Simulation summary

Task: estimate the r2SCAN result for Hf2N2Te in Immm.
Answer: density 8.89 g/cm³, energy above competing phases 33 meV/atom and cohesive energy 6.53 eV/atom